First-principles data

Within HSE06, MgScAlO4 [R3m] is found to have a calculated direct gap E_g,dir of 6.122 eV.

Within OFR2, ZrGeSb [P4/nmm, tetragonal] (+2% uniaxial strain along [001]) is found to have an electronic density of states near the Fermi level (within about 0.2 eV) of 0.336 states/eV per atom, a strain energy of 4.192 meV/atom and a stress along the uniaxial loading direction (positive for tension) of 3.598 GPa.

RbO3 [P21] was studied in optB86b-vdW, where its calculated E_g equals 0.0 eV.

Within BLYP, Zn2N [Pnnm] is found to have an electronic density of states near the Fermi level (within about 0.2 eV) of 0.366 states/eV per atom.

Within PBEsol, SnLaRbBr6 [P312, trigonal] (-1% biaxial strain in the (11-20) plane) (remark: without LO-TO splitting) is found to have a highest Γ-point phonon frequency of 166 cm^-1.

Within TASK, MoNbSSe3 [P3m1, trigonal] is found to have an electronic density of states near the Fermi level (within about 0.2 eV) of 0.423 states/eV per atom.

Sr2FeO2F2 [I4/mmm] (-3.6% uniaxial strain along [110], other dimensions held) was studied in PBEsol (remark: doubtful), where its strain energy equals 9.311 meV/atom and its stress along the uniaxial loading direction (positive for tension) equals -6.117 GPa.

ZnInAlSe3Te [P1] was studied in evGW@r²SCAN, where its calculated direct gap E_g,dir equals 2.644 eV.

Within r²SCAN, SnNiPd2 [Fm-3m, cubic] is found to have a mass per unit volume of 10.73 g cm⁻³, a nearest-neighbor distance averaged over all atoms of 2.697 angstrom, a lattice constant a of 6.228 angstrom and a Ni-site bond length averaged over the 8 nearest neighbours of 2.697 angstrom.

SnZn2AgSr [Imm2, orthorhombic] was studied in N12, where its average volume per atom equals 22 A^3/atom.

Zn2HgMgSe4 [R3m, rhombohedral] was studied in PET-OMat-S (machine-learned potential), where its elastic stiffness c44 equals 17.03 GPa, its Voigt-Reuss-Hill Poisson ratio ν_VRH equals 0.321, its polycrystalline longitudinal sound velocity equals 3.732 km s⁻¹, its transverse wave speed c_T in a polycrystalline solid equals 1.918 km s⁻¹ and its θ_D from elastic constants equals 215.4 K.

GaNbO4 [P21212] was studied in LDA, where its E_f equals -2.6 eV/atom.

Al2SrBa2As4 [C2/m, monoclinic] was studied in r²SCAN, where its B_0 equals 40 GPa.

HgCdMg3SeTe4 [Cm, monoclinic] was studied in HSE06, where its average volume per atom equals 33 A^3/atom.

Within SCAN, wurtzite SiC (+0.8% uniaxial strain along [1-100]) is found to have a calculated E_g of 2.7 eV. When unstrained SiC (2H, P63mc) is measured, the band gap is 3.3 eV (298 K, indirect, approximate).

Within MACE-MPA-0 (machine-learned potential), CdCoSnSe4 [I-4] (remark: not the ground state) is found to have a B_0 of 23 GPa.

Within r²SCAN, HfBaP2O8 [P-3m1, trigonal] is found to have a lattice constant a of 5.263 angstrom, a unit cell dimension c of 7.516 angstrom, a mass per unit volume of 4.658 g cm⁻³ and a nearest-neighbor distance averaged over all atoms of 1.689 angstrom.

Within rVV10, Mo2SSe2Te [Pm, monoclinic] (+1% biaxial strain in the (001) plane) is found to have a calculated direct gap E_g,dir of 1.168 eV.

Within HSE06, HfTi3C3N [Amm2, orthorhombic] (on the lattice of Ti3NbC3N) is found to have an electronic density of states near the Fermi level (within about 0.2 eV) of 0.159 states/eV per atom.

AlAuBaGe2 [I4mm, tetragonal] was studied in OFR2, where its average volume per atom equals 22 A^3/atom.

Within HSE06, Al3B3P4As2 [P3m1, trigonal] is found to have a calculated direct gap E_g,dir of 1.523 eV.

SrTiIrGa [F-43m] was studied in TM, where its average volume per atom equals 18 A^3/atom.

SnCdSTe [Cm, monoclinic] was studied in PBEsol, where its electron effective mass m* equals 0.41 m_0.

Within SevenNet-l3i5 (machine-learned potential), arsenopyrite-type IrN2 (-2.4% uniaxial strain along [010]) is found to have an average volume per atom of 9 A^3/atom.

SnGe2Pb2 [Imm2, orthorhombic] was studied in PBEsol (remark: without LO-TO splitting), where its highest Γ-point phonon frequency equals 223 cm^-1.

Within r²SCAN, Ga3In3Sb2As3P [Cm, monoclinic] is found to have a mass per unit volume of 5.396 g cm⁻³, a nearest-neighbor distance averaged over all atoms of 2.525 angstrom, a lattice constant a of 15.86 angstrom, a lattice constant b of 4.228 angstrom, a unit cell dimension c of 10.05 angstrom and a lattice parameter β (conventional cell) of 105.8 °.

Cu2CaSe2 [P-3m1, trigonal] was studied in vdW-DF-C09, where its lowest optical-branch frequency at the BZ center (negative for an imaginary mode) equals 67.49 cm^-1.

NbSrNO2 [I4cm, tetragonal] was studied in HSE06, where its E_f equals -2.4 eV/atom.

Within mBEEF, MgRhSb [F-43m] is found to have an electronic density of states near the Fermi level (within about 0.2 eV) of 0.542 states/eV per atom and an average electron speed at the Fermi level of 7.671 10⁵ m/s.

Within PBEsol, AuPdLaCa [Amm2, orthorhombic] is found to have a B_0 of 65 GPa.

rutile SnO2 (+3% biaxial strain in the (100) plane, other dimensions held) was studied in LDA, where its strain energy equals 29.45 meV/atom and its mean biaxial stress (tension positive) equals 11.94 GPa.

Within r²SCAN, MgZrCu4 [F-43m] is found to have an electrical resistivity at 300 K of 25 micro-ohm cm.